First-principles data

crystal & symmetry & system & method & remark & result \\
\hline
rhombohedral moly disulfide & - & arsenic dopant on a sulfur site (AsS) (site 1 of 2), 5.56% As & r2SCAN+D3(BJ) & - & unit-cell edge length a 3.190 angstrom; unit-cell parameter c 18.10 angstrom; average of the 3 shortest interatomic distances from the doping site 2.530 angstrom; relative variation of the volume per atom -0.682 % \\
orthorhombic VCa$_2$O$_3$ & Immm, no. 71 & neutral vanadium-site vacancy ($\mathrm{v_{V}}$), 36-atom cell & r²SCAN & - & total spin magnetic moment of the cell 1 μ_B; largest atomic spin magnetic moment 2.344 μ_B \\
monoclinic NiMg$_5$O$_6$ & C2/m, no. 12 & - & RS-DDH & - & calculated largest E$_g$ near the Fermi energy 6.087 eV; calculated highest occupied to lowest unoccupied eigenvalue gap 6.087 eV; largest atomic spin magnetic moment 1.702 μ_B \\
SnIr2O6 & C2/m & - & r2SCAN+D3(BJ) & - & heat of formation -0.98 eV per atom \\
CaFeNiAs2 & I-4m2 & - & GGA-PBEsol & not the ground state & isotropic aggregate V$_S$ 2.845 km/s; Θ$_D$ (elastic) 373.0 K \\
defect stannite zinc selenogallate & - & neutral gallium interstitial ($\mathrm{Ga_{i}}$), 35-atom cell, from the pure elements & LDA & doubtful: it includes the strain energy of another functional's geometry & ΔE$_f$ 1.85 eV \\
orthorhombic ordered RbAuSe$_{0.5}$Te$_{0.5}$ & Amm2, no. 38 & - & GGA-PBEsol & without LO-TO splitting & maximum zone-center phonon frequency (no LO-TO splitting) 225 cm-1 \\
orthorhombic WIr$_3$O$_8$ & Immm, no. 71 & - & r²SCAN & - & average volume per atom 11.0 Å^3/atom \\
monoclinic CdMg$_2$Se$_3$(010) surface & Cc, no. 9 & 19.0 Å film & LDA & - & CBM depth below vacuum 4.33 eV \\
Ag2Zn2Sn & P4/mbm & - & HSE & - & calculated bandgap energy 0.00 eV \\
CmPd$_3$ & - & thin film exposing the (111) face, about 7 Å thick & LDA & not the ground state & N(E) within ~0.2 eV of E$_F$ 0.418 states/eV per atom; spin polarization around the Fermi energy 5.85 %; largest atomic spin magnetic moment 6.617 μ_B \\
monoclinic AuFeLa$_3$(010) surface & C2/m, no. 12 & 7.7 Å film & r²SCAN & - & work function Φ 2.55 eV \\
MgAl2S2Se2 & P1 & - & TASK & - & CBM effective mass 0.44 m0 \\
monoclinic ordered AlP$_{0.125}$As$_{0.625}$Sb$_{0.25}$ & Cm, no. 8 & neutral aluminum-site vacancy (VAl) (site 3 of 8), 32-atom cell, from the pure elements & GGA-PBEsol & doubtful & ΔE$_f$ 3.91 eV \\
Mg3N2 & Ia-3 & W substituting for Mg, 1 in 24 & r2SCAN+D3(BJ) & - & substitution energy 4.76 eV \\
orthorhombic ordered Hf$_2$In$_{0.5}$Al$_{0.5}$N & Amm2, no. 38 & - & r²SCAN & - & N(E) within ~0.4 eV of E$_F$ 0.324 states/eV per atom \\
cubic Ni$_2$Y$_2$O$_7$ & Fd$\bar{3}$m, no. 227 & - & PBEsol+DMFT & - & maximum dynamically screened moment of a d shell in the paramagnetic state 0.000 μ_B; largest instantaneous d-shell moment m$_{inst}$ 1.210 μ_B \\
orthorhombic Al$_4$CuAg$_3$La$_2$ & C222, no. 21 & barium dopant on a lanthanum site (BaLa), 1 in 6 & r2SCAN-L & doubtful: it includes the strain energy of another functional's geometry & substitution energy 0.97 eV \\
CsCdBiBr6 & P312 & Al substituting for Cd, 1 in 6 & r²SCAN & - & total spin magnetic moment of the cell 1 μ_B; largest atomic spin magnetic moment 0.150 μ_B \\
VNiGa & I4mm & (110) surface, 7.5 Å film & LDA & - & work function Φ 4.47 eV \\
CdZnO2 & Pna21 & (100) surface, 14.7 Å film & HSE & - & CBM depth below vacuum 4.59 eV \\
tetragonal Zn$_2$AuMn(100) surface & I$\bar{4}$m2, no. 119 & 8.0 Å film & HSE & - & work function Φ 4.22 eV \\
cubic ReTl$_2$Cl$_6$ & Fm$\bar{3}$m, no. 225 & zinc dopant on a thallium site (ZnTl), 1 in 8 & GGA-PBEsol & not the ground state & total spin magnetic moment of the cell 11 μ_B; largest atomic spin magnetic moment 1.797 μ_B \\
Sc2SbBi & Pbcm & - & r2SCAN+SOC & - & N(E) within ~0.4 eV of E$_F$ 0.254 states/eV per atom \\
T′-lanthanum copper oxide & - & molybdenum dopant on a lanthanum site (MoLa), 1 in 10 & GGA-PBEsol & - & unit-cell edge length a 3.969 angstrom; unit-cell parameter c 12.26 angstrom; average of the 4 shortest interatomic distances from the doping site 1.874 angstrom; relative variation of the volume per atom -1.527 % \\
monoclinic Zr$_3$SSe$_5$ & Cm, no. 8 & - & evGW0@r2SCAN & - & calculated bandgap energy 1.16 eV \\
monoclinic Al$_8$Pt$_2$RhCo$_3$ & Cm, no. 8 & - & TM & doubtful: it includes the strain energy of another functional's geometry & heat of formation -0.65 eV per atom \\
MoSi2-type AlCr$_2$ & - & hafnium dopant on an aluminum site (HfAl), 1 in 9 & HSE & - & N(E) within ~0.4 eV of E$_F$ 0.459 states/eV per atom \\
tetragonal PdLaMgSi$_2$(100) surface & I$\bar{4}$m2, no. 119 & 10.4 Å film & TASK & - & N(E) within ~0.2 eV of E$_F$ 0.315 states/eV per atom \\
rhombohedral BiInO$_2$ & R$\bar{3}$m, no. 166 & cadmium dopant on an indium site (CdIn), 1 in 7 & r²SCAN & - & N(E) within ~0.4 eV of E$_F$ 0.131 states/eV per atom \\
monoclinic ordered Fe$_5$Ga$_{0.5}$Al$_{2.5}$ & C2, no. 5 & neutral aluminum-site vacancy (VAl) (next to 8 Fe and 2 Ga), 32-atom cell & GGA-PBEsol & - & mean outward NN displacement Δr around the defect -0.049 angstrom; largest displacement of a host atom 0.306 angstrom \\
tetragonal yttrium nickel borocarbide(100) surface & I4/mmm, no. 139 & 7.0 Å film & r²SCAN & - & N(E) within ~0.2 eV of E$_F$ 0.447 states/eV per atom \\